Formula, System, Method, Total spin-up minus spin-down population of the O atoms [electrons], Total spin-up minus spin-down population of the Si atoms [electrons], Total spin-up minus spin-down population of the Sn atoms [electrons]
low quartz (silicon(IV) oxide), "oxygen-tin pair (O_i–Sn_Si), charge +2, spin 1, about C1 symmetry", PBEsol on HSE06 geometries, 1.98, 0.03, 0.00